{"formula": "MoCl3 on Si-precovered (17.7 nm⁻²), Si-terminated Mo3Si(110)", "case": "surface cell area 1.35 nm²", "xc": "rev-vdW-DF2", "remark": "this method missed its lab check on clean surfaces; the surface itself rearranges; an adsorbed state may be short-lived; the search may have missed a lower arrangement of the layer", "ΔE_ads (negative for stable adsorption) [eV]": -3.79, "shift in adsorption energy vs. the clean surface (positive if weaker) [eV]": 0.43}
{"formula": "H2O adsorbed on Ru(0001) with an Cl precoverage of 6.9 nm⁻²", "case": "surface cell area 1.02 nm²", "xc": "r²SCAN+rVV10//rev-vdW-DF2", "remark": "the same calculation in rev-vdW-DF2 missed its lab check on clean surfaces", "ΔE_ads (negative for stable adsorption) [eV]": -0.87, "shift in adsorption energy vs. the clean surface (positive if weaker) [eV]": -0.13}